Q: What does PBEsol ΔSCF on r2SCAN+rVV10 geometries give for a surface Mo atom (bonded to 2 O and 10 Mo, and to S of the adsorbate; 1.1 Å below the adsorbate-free surface's top heavy atom) beside reacted H2S (split into SH (on Mo) and H (on Mo)) on Mo(110)-(2×1) with 0.5 ML of O in threefold hollow sites (adsorbate coverage of 0.89 per nm²) (remark: other products may be lower)?
A: The E_B(Mo 3d5/2) (E_F = 0, calibrated to one experimental line) is 228.24 eV and the ΔBE(Mo 3d5/2) vs. the substrate peak is 0.35 eV.